First-principles data

A gain peak (mostly the antisymmetric C-H stretch of CH3 bonded to Ga) in the infrared difference spectrum (after less before, reacting groups only, field normal to the surface, 20 cm-1 line width) of the step GaMe3 → GaMe2* + Me* on clean Ir(111) surface (cell area 1.0 nm²) was studied in r2SCAN+rVV10 (remark: such values missed their lab check in r2SCAN+rVV10; the product may have lower forms), where its wave number (harmonic) equals 3115 cm^-1. Within RPBE//r2SCAN+rVV10, the etch step (*Si)2Si(OH)2 + OH(g) → (*Si)Si(OH)3 + *Si• (OH• breaking the Si-Si back bond; once the site has reacted with 1 H2O) on H-terminated Si(111) with one H per top-layer Si atom (1.15 nm² surface cell) (remark: not checked against measurements; its electronic state is in doubt) is found to have an E_rxn at the lowest-energy site found, separated reactants → product of -2.54 eV. Within r2SCAN, an O atom (bonded to 1 In and 2 Ga; 3.08 Å from the defect) at an O vacancy (charge 0; the missing O was bonded to 1 In and 3 Ga; nearest metals Ga at 1.5 Å, Ga at 2.0 Å, Ga at 2.4 Å, In at 2.5 Å and Ga at 3.2 Å) in amorphous phase of In-Ga-Zn-O with 1:4:1 cation stoichiometry (remark: such values missed their lab check; a learned potential made the glass) is found to have a C_Q(¹⁷O) of 5.72 MHz and an asymmetry ηQ of the quadrupole coupling tensor of 0.51. Y migration by the vacancy mechanism in RuTi [Pm-3m] (starting from Y on Ru's site and a vacancy of Ru, whose lowest pair has Y moved to Ti's site) was studied in r2SCAN (remark: not checked against measurements; a structure wasn't relaxed in its final electronic state; an upper bound; activation energies built on it missed their lab check), where its migration energy for three-dimensional diffusion equals 4.52 eV and its energy of the highest solute–vacancy exchange transition state above the lowest-energy solute–vacancy pair equals 2.00 eV.